Calculated properties

Compound, Case, Method, Remark, Result
adsorbate-free Au(111), "Cl atom (in Cl4Mo; bonded to Mo, and to Au of the surface; one of 2 alike) of the adsorbed product of the step MoCl5 → MoCl4* + Cl*, at a coverage of 0.86/nm²", r2SCAN+rVV10, the real surface's full reconstruction is left out; the product may have lower forms, interatomic distance between bonded Cl and Mo atoms 2.43 Å; Cl(adsorbate)-Au(surface) bond distance 2.58 Å; vertical position with respect to the top non-H surface atom prior to adsorption 2.5 Å
"bare Si(100), with buckled dimers (p(2×2))", "Cl atom (bonded to Mo) of intact adsorbed MoO2Cl2, coverage 0.85 per nm²", r2SCAN+rVV10, "at best metastable, as a reacted form is lower", interatomic distance between bonded Cl and Mo atoms 2.25 Å; vertical position with respect to the top non-H surface atom prior to adsorption 3.7 Å